| crystal | space group | case | functional | remark | conduction band minimum below the vacuum level [eV] |
|---|---|---|---|---|---|
| GeP4SnZn2(001) surface | I-4 | terminated by half a plane of ZnSn over 2 P, from the bulk band edges | HSE06 | - | 3.02 |
| PbVO3Cl | Pnma | (001) surface, ending in O over PbO2, from the bulk band edges | HSE06 | - | 4.90 |
| rhombohedral FOY(01-12) surface | - | terminated by OF over Y, from the bulk band edges | r2SCAN | - | 1.33 |
| sodium praseodymium titanium oxide NaPrTiO4 | P4/nmm | (101)-oriented surface, terminated by O over Pr, from the bulk band edges | r2SCAN | 4f levels left out | 2.19 |